Crystal; Symmetry; Theory; Average volume per atom [Å3/atom]
GaB2As3; P3m1; r2SCAN; 16.5